Crystal; Space group; Theory; Elastic stiffness constant C44 [GPa]; ν_VRH; vL (polycrystal) [km s⁻¹]; S-wave velocity of the polycrystalline material [km s⁻¹]; Debye temperature from elastic wave velocities [K]
CdSr2H6; P-3m1; SevenNet-0 (machine-learned potential); 24.68; 0.287; 4.023; 2.198; 313.7
Rb2HCl; P4/mmm; PET-OMAD-S (machine-learned potential); 6.04; 0.240; 3.126; 1.829; 189.7
Mo5WTa2; I4/mmm; PET-MAD-S 1.6 (machine-learned potential); 89.53; 0.280; 4.925; 2.721; 356.3
Hg5SeTe4; I-4m2; SevenNet-l3i5 (machine-learned potential); 17.50; 0.348; 2.629; 1.271; 129.2